Simulation summary

r2SCAN+rVV10//rev-vdW-DF2 gives the reaction RuO(Cp)* → RuO* + (Cp)* on Ru(10-11) (remark: this method puts whole depositions too far uphill) a surface reaction energy ΔE, each adsorbate in its own cell of -0.53 eV.